Within DFT (r2SCAN), the (10-14) surface of WMoNi2P4 (P-6m2) is found to have an oxygen adsorption energy calculated with the r²SCAN functional of -0.83 eV and a carbon adsorption energy minus oxygen adsorption energy with the r2SCAN meta-GGA functional of 2.60 eV.
A P dopant on a S site (PS) in Zn3BeS4 (I-42m, No. 121) was studied in the study of a defect (r2SCAN+rVV10, along one configuration coordinate), where its room-temperature spectral width of the acceptor emission equals 0.35 eV and its HR factor of the defect equals 9.1.
Within DFT (r2SCAN), Si3N4 (P63/m, No. 176) is found to have a modulus of rigidity of 110 GPa and an E-modulus of 276 GPa. Experiment gives Si3N4 (phase not stated) a shear modulus of 120 GPa (ceramic, hot-pressed) and a Young's modulus of 320 GPa (ceramic, dense).
Within DFT (r2SCAN), V6ReFe (I4/mmm, No. 139) is found to have a ΔH_f of -0.17 eV/atom.
half-Heusler TiNiSn (111) (spin-unpolarized) was studied in DFT (r2SCAN), where its surface energy σ equals 1.86 J/m2.
Within r2SCAN+rVV10, KYMgCdSeS3 (R3m) is found to have a calculated band gap of 2.32 eV.
Ba2ZrNbO6 (P-6m2, No. 187) was studied in DD-r2SCANH with spin-orbit coupling, where its calculated band gap equals 2.26 eV.
CaMg3O4 (Cmmm, No. 65) was studied in DFT (r2SCAN), where its K_0 equals 149 GPa.
LiVO3 (P21/c) was studied in r2SCAN+U, where its modulus of rigidity equals 24 GPa and its E-modulus equals 62 GPa.
L12 PtCu3 (221) was studied in DFT (r2SCAN), where its vacuum work function equals 4.82 eV.
Re2MnOsIr4 (Pmma) was studied in DFT (r2SCAN), where its K_0 equals 331 GPa.
Within DFT (r2SCAN), tetragonal Mn3Ge (I4/mmm) is found to have an atomic volume of 12.8 Å³ per atom.
BiInS (C2/m, No. 12) was studied in optB86b-vdW, where its atomic volume equals 29.4 Å³ per atom.
The (101) surface of HfNi14Al (P4/mmm) was studied in DFT (r2SCAN), where its E_ad (intact NH3, r2SCAN) equals -1.34 eV.
Ca2MnAsN (P4/mmm, No. 123) was studied in hybrid DFT (HSE06), where its calculated smallest direct band-gap energy E_g,dir equals 0.65 eV.
HgF2·H2O (Pcca, No. 54) was studied in r2SCAN+rVV10, where its magnetization M equals 0.00 μB per atom.
SrH2S4 (P-1, No. 2) was studied in rev-vdW-DF2, where its ΔH_f equals -0.63 eV/atom.
Within HSEsol, Mg11Hg4GeTe16 (Pmm2, No. 25) is found to have a magnetization M of 0.00 μB per atom.
Mg11Hg4SnTe16 (P-4m2, No. 115) was studied in HSEsol, where its magnetization M equals 0.00 μB per atom.
Within HSEsol, Mg6Cd2InSe9 (P1, No. 1) is found to have a calculated band gap of 1.40 eV.
Within DFT (r2SCAN), Ni4GaP (010) (Pmc21, No. 26) (spin-unpolarized) is found to have a vacuum work function of 4.55 eV.
Within DFT (r2SCAN), Ni12Au7Ga4 (C2/m, No. 12) (remark: the magnetic order is undecided) is found to have a magnetization M of 0.17 μB per atom.
Within r2SCAN+rVV10, NaPb6GdTh8Cl48 (P-3, No. 147) (remark: the magnetic order is undecided) is found to have a max. atomic moment of 6.95 μB, a volume magnetization μ_0M of 0.04 T and an energy gain of the FM state over the most stable alternative spin configuration of 0.0 meV per magnetic atom.
PdInTe4 (P-1, No. 2) was studied in r2SCAN+rVV10, where its density equals 7.39 g/cm³, its signed distance to the hull of all other phases (positive above) equals 57 meV/atom, its cohesive energy equals 3.15 eV/atom and its Fermi-level density of states equals 0.39 per eV per atom.
HgBe3I6 (R-3) was studied in r2SCAN+rVV10, where its calculated band gap equals 3.08 eV.
Ag8MnGa7O8SeS7 (P1) was studied in DFT (r2SCAN), where its ΔH_f equals -0.99 eV/atom.
Within DFT (r2SCAN), ZrGeSi (116) (I41/amd, No. 141) is found to have a surface energy σ of 1.39 J/m2.
Within DFT (r2SCAN), Ni4TlPb4Bi8 (P21, No. 4) is found to have a ΔH_f of 0.02 eV/atom.
Within DFT (r2SCAN), ScNbN (111) (P4/nmm, No. 129) is found to have a surface energy σ of 1.72 J/m2.
LaBi (I4/mmm, No. 139) was studied in optB86b-vdW, where its magnetization M equals 0.00 μB per atom.
Within hybrid DFT (HSE06), FeAl3 (P42/mnm) is found to have a calculated smallest direct band-gap energy E_g,dir of 1.39 eV.
Within DFT (r2SCAN), Ni2Pt7 (I4/mmm) is found to have a max. atomic moment of 1.11 μB, a volume magnetization μ_0M of 0.42 T, an abs(P(E_F)) of 34 % and an energy gain of the FM state over the most stable alternative spin configuration of 16 meV per magnetic atom.